DFT results

DFT (PBEsol) run on ordered Ta0.5Nb0.5Al3 (010) surface [C2/m, No. 12], 3.8 Å film finished: DOS near EF (about ±0.2 eV) = 0.996 states/eV per atom
DFT (LDA) run on TiSi, (010) film, about 8 Å thick, with Ta for the outermost Ti finished: DOS near EF (about ±0.2 eV) = 0.686 states/eV per atom
PBE+D3(BJ) run on YMoSe3 [P3m1, No. 156], sheet, 1 layer finished: DOS near EF (about ±0.2 eV) = 0.458 states/eV per atom, spin polarization ratio near the Fermi energy = 7.18 %, largest local spin magnetic moment μ_spin = 0.982 Bohr magnetons
DFT (PBE) run on NbSiC2 [P63mc], (10-10) surface, 8.2 Å film finished: DOS near EF (about ±0.2 eV) = 0.252 states/eV per atom
RPBE run on TiMo [Cmmm, No. 65] finished: DOS near EF (about ±0.2 eV) = 1.227 states/eV per atom, Fermi-surface average of vF = 4.327 10⁵ m/s
DFT (PBEsol) run on MnFe2Si (110) surface [Fm-3m, No. 225], 5.8 Å film finished: DOS near EF (about ±0.2 eV) = 1.101 states/eV per atom, spin polarization ratio near the Fermi energy = 40.76 %, largest local spin magnetic moment μ_spin = 2.406 Bohr magnetons
DFT (PBE) run on Ga2NAs [C2/m, No. 12] finished: DOS near EF (about ±0.2 eV) = 0.117 states/eV per atom
optB86b-vdW run on Al2Cu, (001) film, about 13 Å thick ({111} on the underlying cubic axes), with Rh for the outermost Cu finished: DOS near EF (about ±0.2 eV) = 0.398 states/eV per atom
DFT (r2SCAN) run on CoPtSi4 (11-20) surface [R-3m, No. 166], 7.8 Å film finished: DOS near EF (about ±0.2 eV) = 0.390 states/eV per atom
DFT (PBEsol) run on TaWO4 [Cmmm] finished: DOS near EF (about ±0.2 eV) = 0.436 states/eV per atom
DFT (PBEsol) run on CoPtCu5 (010) surface [Cm, No. 8], 6.5 Å film finished: DOS near EF (about ±0.2 eV) = 0.752 states/eV per atom, spin polarization ratio near the Fermi energy = -44.43 %, largest local spin magnetic moment μ_spin = 1.728 Bohr magnetons
DFT (PBEsol) run on HfMnGe (10-10) surface [P-62m, No. 189], 11.3 Å film finished: DOS near EF (about ±0.2 eV) = 0.867 states/eV per atom, spin polarization ratio near the Fermi energy = -32.07 %, largest local spin magnetic moment μ_spin = 2.743 Bohr magnetons
DFT (LDA) run on zirconium nitride (ZrN) [P63/mmc, No. 194] finished: DOS near EF (about ±0.2 eV) = 0.273 states/eV per atom
DFT (PBEsol) run on Ti2NbAl3 (10-10) surface [P-3m1, No. 164], 15.6 Å film finished: DOS near EF (about ±0.2 eV) = 0.790 states/eV per atom
vdW-DF-cx run on NiCu2 (010) surface [Immm, No. 71], 10.6 Å film finished: DOS near EF (about ±0.2 eV) = 0.770 states/eV per atom
DFT (r2SCAN) run on B2 ZrRu [Pm-3m], (110) surface, 18.3 Å film finished: DOS near EF (about ±0.2 eV) = 0.482 states/eV per atom
DFT (PBEsol) run on diiron arsenide (Fe2As) [P4/nmm, No. 129] finished: DOS near EF (about ±0.2 eV) = 0.996 states/eV per atom, spin polarization ratio near the Fermi energy = -73.99 %, largest local spin magnetic moment μ_spin = 2.173 Bohr magnetons; vs measured: ordered moment = 2.05 μB (Cu2Sb type, for Fe, site M(II))
DFT (PBE) run on ordered Cs0.5K0.5 [P4/mmm, No. 123] finished: DOS near EF (about ±0.2 eV) = 0.879 states/eV per atom, Fermi-surface average of vF = 5.226 10⁵ m/s
PBE+D3(BJ) run on yttrium tritelluride (YTe3) [Cmcm, No. 63], sheet, 2 layers (remark: doubtful) finished: DOS near EF (about ±0.2 eV) = 0.241 states/eV per atom
DFT (PBE) run on CoSe [P63/mmc] finished: DOS near EF (about ±0.2 eV) = 0.952 states/eV per atom
DFT (PBE) run on PtNiGeSi (110) surface [P4mm, No. 99], 9.5 Å film finished: DOS near EF (about ±0.2 eV) = 0.247 states/eV per atom
r2SCAN+rVV10 run on AuGaAl, (110) film, about 11 Å thick finished: DOS near EF (about ±0.2 eV) = 0.291 states/eV per atom
DFT (PBE) run on ordered Ta0.5Nb0.5, (010) film, about 14 Å thick ({110} on the underlying cubic axes), with V for the outermost Nb finished: DOS near EF (about ±0.2 eV) = 1.488 states/eV per atom
rev-vdW-DF2 run on dicopper antimonide (Cu2Sb), (001) film, about 12 Å thick finished: DOS near EF (about ±0.2 eV) = 0.392 states/eV per atom
rev-vdW-DF2 run on MgCuAs (001) surface [P4/nmm, No. 129], 6.2 Å film (remark: doubtful) finished: DOS near EF (about ±0.2 eV) = 0.065 states/eV per atom
rev-vdW-DF2 run on Mo3Ag2 (100) surface [C2/m, No. 12], 13.6 Å film finished: DOS near EF (about ±0.2 eV) = 0.705 states/eV per atom
DFT (PBE) run on cubic dititanium carbide (001) surface, 4.3 Å film finished: DOS near EF (about ±0.2 eV) = 0.622 states/eV per atom
DFT (PBE) run on GaAl2, (001) film, about 9 Å thick ({111} on the underlying cubic axes) finished: DOS near EF (about ±0.2 eV) = 0.442 states/eV per atom
DFT (PBE) run on Cu3Zn (11-20) surface [R-3m, No. 166], 3.8 Å film finished: DOS near EF (about ±0.2 eV) = 0.318 states/eV per atom
WC run on TiW4 [C2/m], (100) surface, 19.4 Å film finished: DOS near EF (about ±0.2 eV) = 0.771 states/eV per atom
PW91 run on beta-tin (101) surface [I41/amd, No. 141], 11.3 Å film finished: DOS near EF (about ±0.2 eV) = 0.471 states/eV per atom
WC run on IrGe (010) surface [Pnma, No. 62], 5.3 Å film finished: DOS near EF (about ±0.2 eV) = 0.453 states/eV per atom